Formula & Symmetry & Method & Remark & Li$_2$BeSn–Li$_2$BeGe mixing energy (F$\bar{4}$3m endmembers as reference) [meV/atom] \\
\hline
Li$_8$Be$_4$Sn$_3$Ge & P$\bar{4}$3m & WC & doubtful: it includes the strain energy of another functional's geometry & 7.470 \\
Li4Be2SnGe & P-4m2 & DFT-HSE06 & - & 13.06 \\